DFT results

* bare RuAl(110) surface, S atom (bonded to 2 Ru and Al of the surface) of adsorbed atomic S, coverage 1.00 per nm²: RPBE ΔSCF on r²SCAN+rVV10 geometries (remark: not checked against measurements) S 2p3/2 binding energy shift relative to S bonded to 2 H in gas-phase H2S, with the work function of the adsorbate-free surface added -4.23 eV
* a-SiO2 (4.1 OH/nm²), S atom (in a molecule with no bond to the surface; bonded to H and C; accepting an H bond from O) of intact adsorbed EtSH, coverage 0.69 per nm²: HSE06 ΔSCF on r²SCAN+rVV10 geometries (remark: not checked against measurements; one small patch, and a learned potential made the glass; the surface is metastable, as it has a lower form) ΔBE(S 2p3/2) vs. S bonded to H and C in EtSH(g) -0.08 eV